Simulation summary

GGA-PBEsol gives MgInCu (P4/nmm) an E_f of -0.04 eV atom⁻¹.
GGA-PBEsol gives ordered CaGe0.5Si0.5 (#38) an E_f of -0.64 eV atom⁻¹.
GGA-PBEsol gives Ba2ZrGeO6 (#225) an E_f of -2.87 eV atom⁻¹.
optB88-vdW predicts that Ba2CaF6 (#71) (remark: doubtful: it includes the strain energy of another functional's geometry) has an E_f of -4.13 eV atom⁻¹.
SevenNet-l3i5 (machine-learned potential) gives ordered Ge0.5Sn0.5O2 (#9) an E_f of -1.46 eV atom⁻¹.
r2SCAN+rVV10 gives CoWMo6 (C2/m) (remark: not the ground state) an E_f of 0.09 eV atom⁻¹.
r²SCAN predicts that Sc4ZrCu (#123) has an E_f of -0.07 eV atom⁻¹.
BEEF-vdW gives CuBi2MnO6 (C2/m) (remark: not the ground state) an E_f of -1.24 eV atom⁻¹.